Calculated properties

Q: What does r²SCAN give for O-deficient site (V_O) with added N close to the a-Al₂O₃/a-InGa₃Zn₂O₈ interface (0.4 Å deep in a-Al₂O₃, measured from interface 2) (remark: one site in one model; a metastable level in HSE06; the same calculation in HSE06 missed its lab check)?
A: The (0/-1) charge transition level above the VBM of amorphous InGa₃Zn₂O₈ is 0.99 eV.

Q: What does HSE give for Sc/V co-substituted Pca2₁ ZrO₂ (Sc on 6.25% of cation sites, V on 6.25% of cation sites) (0 GPa, Zr₂₈Sc₂V₂O₆₄ quasirandom supercell, single configuration) (remark: not checked against measurements; the polar phase is strongly distorted)?
A: The bulk modulus (Voigt–Reuss–Hill average) is 175 GPa and the VRH shear modulus is 77 GPa.

Q: What does HSE give for a Hf substitutional on In in indium gallium zinc oxide (InGaZnO₄) in P2/m, monoclinic (cation-ordered supercell, global-minimum configuration found per charge state) (remark: not checked against measurements)?
A: The hydrostatic strain-induced shift in formation energy for charge state q = +1 at ΔV/V = -1.5%, with E_F at the valence band maximum is 7 meV, the hydrostatic strain-induced shift in formation energy for charge state q = +1 at ΔV/V = +1.5%, with E_F at the valence band maximum is -8 meV, the formation enthalpy change of the defect in charge state +1 with -2% equibiaxial strain in the (001) plane, Fermi energy at the valence-band edge is -109 meV, the formation enthalpy change of the defect in charge state +1 with +2% equibiaxial strain in the (001) plane, Fermi energy at the valence-band edge is 106 meV, the change in defect formation energy at -1% strain under uniaxial stress along [100], charge state +1, Fermi level at the VBM is -2 meV and the change in defect formation energy at +1% strain under uniaxial stress along [100], charge state +1, Fermi level at the VBM is 1 meV.

Task: estimate the rev-vdW-DF2 result for the elementary step MoO₂Cl₂* → MoOCl₂* + O* on H-covered Mo(110) with 10.7 preadsorbed H atoms per nm² (in-plane cell area 1.12 nm²) (remark: this method missed its lab check on clean surfaces' barriers; the layer rearranges into a higher form than its reference, and a lower one may exist; it may split as it lands).
Answer: activation barrier relative to the adsorbed reactant 0.26 eV

Task: estimate the a collision-limit estimate on ωB97M-V//PBE0-D3(BJ) result for the gas-phase reaction B(OMe)3 → B(OMe)2 + OMe (remark: not checked against measurements).
Answer: log10 of the upper limit to the high-pressure-limit rate constant (s⁻¹) at 200 °C -42.6, log10 of the upper limit to the high-pressure-limit rate constant (s⁻¹) at 300 °C -31.7 and log10 of the upper limit to the high-pressure-limit rate constant (s⁻¹) at 400 °C -24.1

Q: What does B2GP-PLYP-D3(BJ)//ωB97X-D3(BJ) give for the electron-induced loss of a singly charged chlorine cation from gas-phase HOCl leaving neutral OH and 2 free electrons (remark: not checked against measurements)?
A: The thermochemical onset at 0 K is 15.09 eV.

Q: What does transition-state theory on r²SCAN+rVV10 give for the reaction Ru(tmm)(CO)3 → Ru(tmm)(CO)2* + CO (Ru(tmm)(CO)3 = tricarbonyl(trimethylenemethane)ruthenium) at a full inhibitor layer of pivalic acid (bound by tBuCOOH + OH* → C5H9O2* + H2O; 2.8 per nm²) on amorphous SiO₂ with 4.1 OH/nm² (1.45 nm² surface unit cell, gas-phase pressure of 10 Pa) (remark: not checked against measurements; one patch of a glass that a learned potential made; the slab has a lower form; with estimated vibrations)?
A: The log10 of the net rate per site in s⁻¹ at 150 °C, for this reaction in the absence of competing ones is -25.7, the log10 of the net rate per site in s⁻¹ at 250 °C, for this reaction in the absence of competing ones is -21.1 and the log10 of the net rate per site in s⁻¹ at 350 °C, for this reaction in the absence of competing ones is -18.0.

Task: estimate the scalar-relativistic ωB97M-V result for a free pair of neutral scandium and tungsten atoms (collision: head-on, energy: CM frame, electronic state: lowest found) (remark: not checked against measurements; lacks spin-orbit coupling, which matters here).
Answer: minimum interatomic separation R_min in a collision at 1 eV 1.755 Å, minimum interatomic separation R_min in a collision at 3 eV 1.661 Å, minimum interatomic separation R_min in a collision at 10 eV 1.501 Å, minimum interatomic separation R_min in a collision at 30 eV 1.305 Å and minimum interatomic separation R_min in a collision at 100 eV 1.061 Å

Task: estimate the PBE0-D3(BJ)//ωB97X-D3(BJ) result for the process e⁻ + CH₂NH₂ → NH₂ + CH₂⁻ (dissociative attachment, gas phase) (parent molecule: aminomethyl radical) (remark: not checked against measurements).
Answer: thermochemical onset at 0 K 3.83 eV

Task: estimate the optB88-vdW//PBE0-D3(BJ) result for the gas-phase reaction SiCl3OCH(CH3)2 → CH3CHCH2 + SiCl3OH (remark: the same calculation in ωB97M-V missed its lab check on main-group barriers).
Answer: ΔH‡_298 (single step) 188.7 kJ mol⁻¹

Q: What does G0W0@r²SCAN + r²SCAN relaxation energies give for a C interstitial defect in tetragonal magnesium difluoride (remark: a lower state may be missing; an unsure finite-size correction; the host's gap may be too narrow; not converged with the cell's size; not checked against measurements)?
A: The (+4/+2) level relative to the valence band maximum is 3.58 eV.

Q: What does HSE06 on r²SCAN geometries give for an In atom (with a share of the trapped electrons; neighbours O at 2.19, 2.19 and 2.23 Å; H at 2.33 Å; nearest metal In at 3.02 Å; 2.1 Å from the defect) at an O vacancy holding one H (charge -1; as H on metal; the missing O was bonded to 2 In, 1 Ga and 1 Zn; nearest metals Zn at 1.9 Å, Ga at 2.0 Å, In at 2.1 Å, In at 2.4 Å and Ga at 3.4 Å) in amorphous In-Ga-Zn-O (In:Ga:Zn = 3:1:2) (remark: such values missed their lab check, which had only other elements; a learned potential made the glass; it may ionize in a larger cell; metals trap two of the electrons, and in HSE06 such forms are almost never as stable as charge +1; the sign means little, as η is near 1)?
A: The quadrupole coupling constant C_Q of ¹¹⁵In is -161 MHz and the asymmetry parameter η of the electric field gradient tensor is 0.95.

Q: What does rev-vdW-DF2 give for RhCl(CO)₂ on Al/Rh-terminated RhAl(110) with 11.9 preadsorbed H atoms/nm² (in-plane cell area 1.01 nm²)?
A: The sum of net atomic Bader charges over the adsorbate is -0.97 e, the work function shift upon adsorption is 0.39 eV and the top harmonic vibrational frequency of the adsorbed species is 2016 cm⁻¹.

Task: estimate the scalar-relativistic r²SCAN result for an isolated pair of neutral Li and V atoms (lowest electronic state found, positive if the V end is positive).
Answer: dipole moment with the atoms 2.2 Å apart -1.95 D

Task: estimate the ωB97X-D3(BJ) result for the gas-phase oxidative addition Co(CO)3 + HCl → CoHCl(CO)3 (remark: the path may end in a higher isomer of the product).
Answer: Δ_rS(298 K, 1 bar) -128.8 J/(mol K) and ΔZPE of reaction 6.1 kJ mol⁻¹

Q: What does GGA-PBEsol give for SnMo6S8 in R-3 (r2SCAN structure)?
A: The ρ₀λ product along a (constant mean free path approximation) is 32.3 ×10⁻¹⁶ Ω m², the ρ₀λ product along c (constant mean free path approximation) is 25.7 ×10⁻¹⁶ Ω m² and the resistivity scaling figure of merit ρλ (constant-λ approximation, from orientation-averaged σ) is 29.7 ×10⁻¹⁶ Ω m².